{"formula": "low-density amorphous structure of InGaZnO4 at 5.24 grams per cubic centimetre", "case": "O atom (bonded to 2 In and 1 Ga; 2.81 Å from the defect) at interstitial H (charge -1; as H on metal; nearest metals In at 1.8 Å, Zn at 2.7 Å, Zn at 2.7 Å, Ga at 2.9 Å and Ga at 3.3 Å)", "xc": "LAK on r²SCAN geometries", "remark": "such values missed their lab check; a learned potential made the glass; usually not the lowest form at this charge", "C_Q(¹⁷O) [MHz]": 5.22}
{"formula": "isolated O⁰–F⁰ atom pair", "case": "lowest electronic state found, relative to the separated-atom limit", "xc": "scalar-relativistic MP2", "remark": "not checked against measurements", "E_int at R = 0.8 Å [eV]": 22.95, "E_int at R = 0.9 Å [eV]": 9.832, "E_int at R = 1 Å [eV]": 3.089, "E_int at R = 1.1 Å [eV]": -0.235, "E_int at R = 1.2 Å [eV]": -1.720}
{"formula": "gaseous La(OH)3", "case": "name: trihydroxolanthanum", "xc": "ωB97M-V//ωB97X-D3(BJ)", "remark": "not checked against measurements", "vertical IP [eV]": 10.34, "IP_ad [eV]": 9.18, "vertical first electron affinity [eV]": 0.07, "adiabatic electron affinity (EA_a) [eV]": 0.17, "anion vertical detachment energy [eV]": 0.32}
{"formula": "otherwise H-terminated Si(110)", "case": "gain peak (mostly the antisymmetric stretch of H bonded to two Si) in the infrared difference spectrum (after less before, reacting groups only, field normal to the surface, 20 cm-1 line width) of the step SiH2Cl* → SiH* + HCl(g) (at two bonded surface atoms (Si-SiH2Cl and Si-H)), simulation cell of 1.3 nm²", "xc": "r²SCAN+rVV10", "remark": "the product may have lower forms", "band position (harmonic approximation) [cm^-1]": 1567}
{"formula": "S on the Si site at the coincidence interface between tetragonal MoSi2(110) and Ti-terminated TiN(111)", "case": "solute coverage 1 atom per 0.71 nm², 4:9 coincidence cell, 0.1° rotation, TiN strained 0.9% and 0.6%", "xc": "RPBE", "remark": "not checked against measurements; an idealized interface, with no sites tried inside the TiN", "energy change on moving the solute from a substitutional site in bulk MoSi2 to the most stable segregation site [eV]": -1.26}
{"formula": "anatase TiO2:Al,Ta (4 Al and 4 Ta at Ti sites, 8-formula-unit cell)", "case": "lowest-energy configuration found, relaxed to zero stress, space group P2/c", "xc": "r²SCAN+rVV10", "remark": "not checked against measurements", "ECoN(Ta)": 5.9, "maximum Ta displacement from the ideal position [Å]": 0.10, "maximum O displacement from the ideal position [Å]": 0.05}
{"formula": "clean Cr2O3(01-12)", "case": "reaction Cr* + Al(CH3)3(g) → [1 Al in Cr's place]* + Cr(CH3)3(g) at a top Cr atom (originally bonded to 5 O), cell area 1.32 nm²", "xc": "HSE06-D3(BJ)//r²SCAN+rVV10", "remark": "not checked against measurements", "ΔE of the conversion reaction [eV]": 0.28}
{"formula": "amorphous In-Ga-Zn-O (In:Ga:Zn = 1:2:1)", "case": "Zn atom (bonded to 5 O at 1.95 to 2.33 Å), undefected host, quenched structure no. 1", "xc": "r²SCAN", "remark": "such values missed their lab check; a learned potential made the glass", "⁶⁷Zn quadrupole coupling constant (C_Q) [MHz]": 14.7, "quadrupolar asymmetry parameter ηQ": 0.73}
{"formula": "atomic hydrogen adsorbed on ruthenium (0001) with nitrogen preadsorbed at 5.9 atoms/nm²", "case": "A = 1.02 nm²", "xc": "RPBE//rev-vdW-DF2", "remark": "the same calculation in rev-vdW-DF2 missed its lab check on clean surfaces", "H2(g)-referenced formation energy [eV]": -0.28, "shift in adsorption energy vs. the clean surface (positive if weaker) [eV]": 0.19}
{"formula": "4H-SiC", "sg": "P63mc", "case": "iron on the silicon site (FeSi), 4H polytype, charge +1, spin 3/2, on the hexagonal site of Si, about C3v symmetry, nucleus: C with 3 Si at 1.89 to 1.91 Å and 1 Fe at 1.95 Å, 1.95 Å from the atom with the most spin, mean of 3 alike", "xc": "r²SCAN on HSE06 geometries", "remark": "the ground state is unsure; in a test radical the isotropic part was over 25% off the all-electron value", "¹³C Fermi contact term a [MHz]": -6.24, "dipolar part of the ¹³C hyperfine interaction, (A∥ − A_iso)/2 [MHz]": -2.90}
{"formula": "α-cristobalite SiO2(101) with 4.9 single silanols per nm²", "case": "surface O atom (bonded to Si, and to Si of the adsorbate; 0.1 Å above the adsorbate-free surface's top heavy atom) beside the adsorbed product of the step O-SiMe2(NMe2)* + H2O → O-SiMe2(OH)* + HNMe2 (earlier: SiMe2(NMe2)2 binds at O-H and loses NMe2 as HNMe2), coverage 0.61 per nm²", "xc": "r²SCAN+rVV10", "remark": "the product may have lower forms", "O–Si bond length [Å]": 1.59, "O–Si bond length to the adsorbate [Å]": 1.63}
{"formula": "isolated B⁰–P⁰ atom pair", "case": "boron projectile, phosphorus target at rest, energies in the laboratory system, classical scattering by the repulsive branch of the lowest state identified", "xc": "scalar-relativistic r²SCAN", "remark": "not checked against measurements", "stopping cross section due to elastic nuclear collisions at 135 eV [eV Å²]": 91.6, "stopping cross section due to elastic nuclear collisions at 405 eV [eV Å²]": 133, "stopping cross section due to elastic nuclear collisions at 1349 eV [eV Å²]": 180, "stopping cross section due to elastic nuclear collisions at 4047 eV [eV Å²]": 189}
{"formula": "interstitial C in a stack of orthorhombic Hf0.5Zr0.5O2 between TiN(111) electrodes with 5.6 more O per nm²", "case": "1.4 Å from the outermost electrode layer at interface 1, areal density 6.3×10¹³ cm⁻²", "xc": "LAK", "remark": "one site in one model; the defect moves or rebonds away from this site; not checked against measurements", "formation energy at the electrode's Fermi level (against graphite) [eV]": -0.98}
{"formula": "amorphous indium gallium oxide with an atomic In:Ga ratio of 1:1", "case": "O atom (neighbours In at 2.12 Å (which has 5 O), In at 2.17 Å (6 O), In at 2.20 Å (6 O), In at 2.30 Å (6 O)), undefected host, quenched structure no. 3", "xc": "r²SCAN", "remark": "not checked against measurements; a learned potential made the glass", "initial-state ΔBE(O 1s) vs. the O mean in the defect-free film [eV]": 0.12}
{"formula": "short-circuited Pt(111)/wurtzite Al0.67Sc0.33N(0001)/Pt(111) capacitor", "case": "8 cation planes thick, ordered alloy with zigzag chains of the rarer cation, fcc Pt strained to fit the film, abrupt single-domain model, with Mg in place of all the outermost cations at its top interface, polarized away from the top interface", "xc": "TASK on r²SCAN+rVV10 geometries", "remark": "not checked against measurements", "Ez in the film (+z along the out-of-plane polarization) [MV/cm]": -0.6}
{"formula": "F interstitial in amorphous In-Ga-O (In:Ga = 1:5)", "case": "fluoride site at q = -1, bond lengths F–Ga 1.96 Å and F–In 2.22 Å, EF at the CBM, referenced to ½F2", "xc": "HSE", "remark": "a learned potential made the glass; not checked against measurements; one site in one model", "energy required to form the defect in charge state -1 [eV]": -3.09}
{"formula": "monoclinic (P21/c) ZrO2 with Sr on 6.25% of the cation sites and compensating vacancies on 3.12% of the O sites, with the dopants filling adjacent cation planes in turn, normal to the polar phase's b axis", "case": "stress-free, Zr30Sr2O62 cell", "xc": "HSE06 on r²SCAN+rVV10 geometries", "remark": "not checked against measurements", "shift of the highest occupied level from its position in the polar Pca2_1 phase, using anion alignment [eV]": -0.18, "conduction band minimum relative to that of the polar Pca21 phase (aligned at the anions) [eV]": -0.07}
{"formula": "amorphous SiC:H dielectric whose H atomic fraction is 42% (represented by Si40C44H60)", "case": "reaction Si-CH3 + NH3 → Si-NH2 + CH4 of one molecule with one Si-CH3 bond, at one 1.86 Å bond picked for a low product, with the attacked Si bonded to 4 C, and the leaving C to 3 H and 1 Si at angles of 107°, 113° and 114° to the bond", "xc": "rev-vdW-DF2 on r²SCAN+rVV10 geometries", "remark": "barely checked against measurements; the glass is a bond-switching model; probably about 0.2 eV too low, to judge by coupled cluster on molecules", "reaction barrier measured from the free molecule and the empty glass [eV]": 2.86, "ETS − E(lowest state of the molecule beside the bond) [eV]": 2.32}
{"formula": "peroxo defect of charge +2 arising from hole self-trapping in noncrystalline In-Zn oxide (In:Zn molar ratio 1:5)", "case": "on atoms up to a few Å from an O site at the VB top, whose original bonds to Zn measured 1.88, 2.01, 2.06 and 2.09 Å", "xc": "r²SCAN", "remark": "a learned potential made the glass; not checked against measurements, and a related check on crystals missed; one site in one model; the holes would rather be in the valence band", "E_CBM - E(2+/0) [eV]": 0.97, "E(2+/0) - E_VBM [eV]": -0.11}
{"formula": "amorphous indium gallium oxide with an atomic In:Ga ratio of 1:2", "case": "O atom (bonded to 3 Ga; 2.73 Å from the defect) at an O vacancy holding one H (charge +1; as H on metal; the missing O was bonded to 4 Ga; nearest metals Ga at 1.8 Å, Ga at 2.0 Å, Ga at 2.2 Å, Ga at 2.2 Å and Ga at 3.3 Å)", "xc": "LAK on r²SCAN geometries", "remark": "such values missed their lab check; a learned potential made the glass", "C_Q(¹⁷O) [MHz]": 6.35}
{"formula": "SnF2Br + F⁺ + 2e⁻ channel in the electron ionization of gas-phase SnF3Br", "xc": "PBE0-D3(BJ)//ωB97X-D3(BJ)", "remark": "not checked against measurements", "thermochemical threshold at 0 K [eV]": 21.81}
{"formula": "gas-phase reaction [WI5]2 → 2 WI5", "xc": "a collision-limit estimate on PBE0-D3(BJ)", "remark": "not checked against measurements; a ground state's spin is unsure", "common logarithm of an upper bound on the high-pressure-limit rate constant in s⁻¹ at 200 °C": 12.9}
{"formula": "reaction Mo(CH3C(CH2)(CH3)N)* → Mo* + CH3C(CH2)(CH3)N* on Mo/N-terminated β-Mo2N(001)", "xc": "harmonic transition-state theory on optB88-vdW//rev-vdW-DF2", "remark": "the same calculation in rev-vdW-DF2 missed its lab check on barriers; the barrier may be too low, as DFT didn't follow the whole path", "log10(kf/s⁻¹) at 200 °C": 2.9, "log10(kf/s⁻¹) at 300 °C": 4.7, "log10(kf/s⁻¹) at 400 °C": 5.9, "lg(k_rev/s⁻¹) at 300 °C, site-normalised, unit coverages": 6.6}
{"formula": "reaction MoH2(Cp)* → MoH2* + (Cp)* on Mo(321)", "xc": "harmonic transition-state theory on RPBE//rev-vdW-DF2", "remark": "the barrier may be far too high, as the path may not begin at the reactant's lowest pose; DFT didn't follow the whole path", "log10(kf/s⁻¹) at 200 °C": 1.3, "log10(kf/s⁻¹) at 300 °C": 3.6, "log10(kf/s⁻¹) at 400 °C": 5.3, "lg(k_rev/s⁻¹) at 300 °C, site-normalised, unit coverages": -2.7}